First-principles data

r2SCAN predicts that Nb3WO8 (C2/m) (-0.75% biaxial strain in the (001) plane) has a calculated energy gap of 0.00 eV.